First-principles data

| Formula | Symmetry | Method | Result | expt. |
|---|---|---|---|---|
| SbFe3O6 | R3 | GGA-PBEsol | density 6.002 g/cm³; mean distance to the nearest neighbour 1.980 Å; lattice constant a 5.128 Å; lattice constant c 14.04 Å; mean distance from the Sb site to its 6 nearest neighbours 2.065 Å | - |
| Pb3ZrHf2O9 | P4mm | GGA-PBEsol | density 9.442 g/cm³; mean distance to the nearest neighbour 2.133 Å; lattice constant a 4.107 Å; lattice constant c 12.65 Å | - |
| Cd4S3Te | P3m1 | GGA-PBEsol | density 5.186 g/cm³; mean distance to the nearest neighbour 2.557 Å; lattice constant a 4.235 Å; lattice constant c 13.88 Å; mean distance from the Cd site to its 4 nearest neighbours 2.602 Å | - |
| Bi2O3 | Fdd2 | GGA-PBEsol | density 9.407 g/cm³; mean distance to the nearest neighbour 2.203 Å; lattice constant a 10.81 Å; lattice constant b 17.03 Å; lattice constant c 3.574 Å; mean distance from the Bi site to its 4 nearest neighbours 2.304 Å | Bi2O3 (α (bismite), P21/c): density = 9.371 g/cm³ (298 K, X-ray density) |
| Zr3Mo2N5 | R-3m | GGA-PBEsol | density 8.108 g/cm³; mean distance to the nearest neighbour 2.212 Å; lattice constant a 3.168 Å; lattice constant c 37.87 Å; mean distance from the Zr site to its 6 nearest neighbours 2.242 Å | - |
| MoPt9 | P-6m2 | r²SCAN | density 20.00 g/cm³; mean distance to the nearest neighbour 2.740 Å; lattice constant a 2.759 Å; lattice constant c 23.32 Å; mean distance from the Pt site to its 12 nearest neighbours 2.799 Å | - |
| TaWS2Se2 | P3m1 | PBE+D3(BJ) | density 8.408 g/cm³; mean distance to the nearest neighbour 2.479 Å; lattice constant a 3.290 Å; lattice constant c 24.73 Å; mean distance from the W site to its 6 nearest neighbours 2.486 Å | - |
| BaSrInBiSe6 | F-43m | GGA-PBE | density 5.327 g/cm³; mean distance to the nearest neighbour 2.907 Å; lattice constant a 10.84 Å; mean distance from the In site to its 6 nearest neighbours 2.663 Å | - |
| NiRhAsBi | P3m1 | GGA-PBE | density 10.16 g/cm³; mean distance to the nearest neighbour 2.566 Å; lattice constant a 3.909 Å; lattice constant c 5.503 Å; mean distance from the Ni site to its 7 nearest neighbours 2.605 Å | - |
| α-caesium lead iodide | Pm-3m | GGA-PBEsol | density 4.875 g/cm³; mean distance to the nearest neighbour 3.390 Å; lattice constant a 6.262 Å; shortest distance from Pb to another atom 3.131 Å | a = 6.289 Å (cubic perovskite) |
| In3Ga4N7 | R3m | GGA-PBEsol | density 6.530 g/cm³; mean distance to the nearest neighbour 1.990 Å; lattice constant a 3.324 Å; lattice constant c 57.53 Å; mean distance from the N site to its 4 nearest neighbours 2.044 Å | - |
| SrTiO3 (strontium titanium oxide) | Amm2 | GGA-PBEsol | density 5.137 g/cm³; mean distance to the nearest neighbour 2.077 Å; lattice constant a 3.897 Å; lattice constant b 5.516 Å; lattice constant c 5.518 Å; shortest distance from Ti to another atom 1.910 Å | SrTiO3 (Pm-3m): density = 5.12 g/cm³ (293 K) |